## BaF6LiV (C2)
r²SCAN+U results
nearest-neighbour bond length d(V–F): 1.93 Å
nearest-neighbour bond length d(Li–F): 2.02 Å
nearest-neighbour bond length d(Ba–F): 2.59 Å

## Pd2PtRh (P4/mmm)
DFT-r2SCAN results
Pd–Pd nearest-neighbor distance: 2.74 Å
nearest-neighbour bond length d(Rh–Pt): 2.74 Å

## CuNa4Pu3S8 (R-3m)
DFT-r2SCAN results
nearest-neighbour bond length d(Cu–S): 2.66 Å
nearest-neighbour bond length d(Pu–S): 2.73 Å
nearest-neighbour bond length d(Na–S): 2.86 Å

## GaPdSr (P-6m2)
DFT-r2SCAN results
nearest-neighbour bond length d(Pd–Ga): 2.51 Å
nearest-neighbour bond length d(Sr–Pd): 3.37 Å

## BiO6RhTi (P312)
DFT-r2SCAN results
nearest-neighbour bond length d(Ti–O): 1.95 Å
nearest-neighbour bond length d(Rh–O): 1.99 Å
nearest-neighbour bond length d(Bi–O): 2.21 Å

## LiO4PbV (P21/m)
r²SCAN+rVV10 results
nearest-neighbour bond length d(V–O): 1.65 Å
nearest-neighbour bond length d(Li–O): 1.90 Å
nearest-neighbour bond length d(Pb–O): 2.31 Å

## Cs2BaCd2O4 (C2/m)
DFT-r2SCAN results
nearest-neighbour bond length d(Cd–O): 2.10 Å
nearest-neighbour bond length d(Ba–O): 2.70 Å
nearest-neighbour bond length d(Cs–O): 3.04 Å

## NiSe2Br (C2/m)
r²SCAN+rVV10 results
nearest-neighbour bond length d(Ni–Se): 2.32 Å
nearest-neighbour bond length d(Ni–Br): 2.35 Å
Se–Se nearest-neighbor distance: 2.38 Å